[r2SCAN+rVV10] Ru_4/c-TaN(100) (clean surface, distorted cubic substrate), lowest form found, unreacted with the surface (remark: this method missed its lab check; rests on an intact structure that is metastable against reacting with the surface; the program warned about an electronic state; the slab's magnetism may be an artefact; a soft, vacancy-free slab, unlike the real crystal): energy per atom to break the cluster up completely into isolated adatoms on the surface = 0.53 eV, energy to remove one atom from the cluster as an isolated adatom = 0.84 eV